Formula & System & Functional & Remark & Core-level Hf 4f7/2 binding energy (from the vacuum level of the adsorbate-free surface, calibrated to one measured line) [eV] \\
\hline
fluorinated monoclinic HfO2(-111), with 18.3 F per nm² & surface Hf atom (bonded to 4 F and 4 O; 2.2 Å below the adsorbate-free surface's top heavy atom; one of 2 alike) beside intact adsorbed benzotriazole, coverage 0.76 per nm² & r²SCAN ΔSCF on r²SCAN+rVV10 geometries & its lab check passed, but had no case like this; the surface is metastable, as it has a lower form; its calibration, in a metal, may not carry over; a bond of the surface opens; less sure for a transition metal in a compound & 24.70 \\